| crystal | case | theory | remark | result |
|---|---|---|---|---|
| O vacancy in the near-interface region of amorphous HfO$_{2}$ on a single WSe$_{2}$ layer | 3.2 Å from interface 1 in a-HfO$_{2}$, coordinated by 3 Hf | HSE06+D3(BJ) | one site in one model; the defect moves or rebonds away from this site | net spin moment (charge state +2) 0.00 μB; shortest distance across the vacancy, Hf-Hf (charge state +2) 3.46 Å |
| N_O defect near the interface between amorphous SiO$_{2}$ and the amorphous InGaZnO$_{4}$ beneath it | 2.5 Å deep in the a-InGaZnO$_{4}$ layer measured from interface 1, bonded to 1 Ga, 1 In and 1 Zn | HISS | one site in one model; a metastable level in HSE06; a nearby site is lower; a lower state of another sort isn't counted; includes a wider rearrangement of the stack; not converged with the cell's size; an unsure charge correction; the same calculation in HSE06 missed its lab check | transition level above valence band of amorphous InGaZnO4 (+4/+3) 2.45 eV |